With harmonic transition-state theory on r²SCAN+rVV10//rev-vdW-DF2, we obtain for the dissociation of adsorbed CH3C(CH)CHC(CH3)CH2O into adsorbed CH3C(C)CHC(CH3)CH2O and H on Ru(0001) (remark: the same calculation in rev-vdW-DF2 missed its lab check on barriers) a log₁₀ of the forward rate constant kf (s⁻¹) at 200 °C of 11.7, a log₁₀ of the forward rate constant kf (s⁻¹) at 300 °C of 12.0, a log₁₀ of the forward rate constant kf (s⁻¹) at 400 °C of 12.2 and a log10 of the reverse rate constant in s⁻¹ at 300 °C, per site at unit coverages of 7.4.

With harmonic transition-state theory on rev-vdW-DF2, we obtain for CC(C)O* → CCO* + C* on Mo(110) (remark: this method missed its lab check on barriers) a log₁₀ of the forward rate constant kf (s⁻¹) at 200 °C of 6.8, a log₁₀ of the forward rate constant kf (s⁻¹) at 300 °C of 8.1, a log₁₀ of the forward rate constant kf (s⁻¹) at 400 °C of 9.1 and a log10 of the reverse rate constant in s⁻¹ at 300 °C, per site at unit coverages of 1.0.